Simulation summary

At the r²SCAN+rVV10//rev-vdW-DF2 level, solid Nb(C11H19N2)3Cl2 (C11H19N2 has SMILES CC(C)(C)c1cc(C(C)(C)C)[n-]n1) (molecular crystal in the P21/c structure, primitive cell of 4 formula units) (remark: the same calculation in rev-vdW-DF2 missed its lab check on differences between like compounds) shows a static sublimation energy without vibrational contributions of 179.0 kJ/mol and a ΔH_sub(298 K) estimated as ΔE_static − 2RT of 174.1 kJ/mol.
At the DFT-PBEsol level, Pca2₁ Hf0.25Zr0.75O2 with 6.25% Al on cation sites, compensated by vacancies on 1.56% of O sites (no applied stress, one SQS realization with cell contents Zr23Hf7Al2O63) (remark: not checked against measurements) shows a B_VRH of 190 GPa and a Hill shear modulus, GH of 81 GPa.
According to DFT-HSE06, a pair made of a chlorine atom occupying an oxygen lattice site and a silicon atom occupying a zirconium lattice site in m-zirconia (ground-state configuration in each charge state) (remark: not checked against measurements) has a shift of the defect formation energy on -1.5% hydrostatic volume change, q = -1, Fermi level pinned at the valence band maximum of 94 meV, a shift of the defect formation energy on +1.5% hydrostatic volume change, q = -1, Fermi level pinned at the valence band maximum of -89 meV, a formation energy at -2% (001) biaxial strain relative to the unstrained crystal, charge state -1, Fermi level at the valence band maximum of 258 meV, a formation energy at +2% (001) biaxial strain relative to the unstrained crystal, charge state -1, Fermi level at the valence band maximum of -253 meV, a formation energy change ΔE_form at the VBM for defect charge -1 (uniaxial stress ∥ [100], -1% strain) of 22 meV and a formation energy change ΔE_form at the VBM for defect charge -1 (uniaxial stress ∥ [100], +1% strain) of -22 meV.
At the LAK on r²SCAN geometries level, a Ga atom (bonded to 4 O; 3.28 Å from the defect) at an O vacancy holding one H (charge -1; as H on metal; the missing O was bonded to 2 In and 1 Zn; nearest metals In at 1.8 Å, In at 1.9 Å, Zn at 2.2 Å, Ga at 3.3 Å and Zn at 3.5 Å) in amorphous InGaZnO4 (cooled at 3 K/ps) (remark: such values missed their lab check; a learned potential made the glass; it may ionize in a larger cell; metals trap two of the electrons, and in HSE06 such forms are almost never as stable as charge +1) shows a ⁷¹Ga NMR quadrupolar coupling parameter C_Q of -11.1 MHz.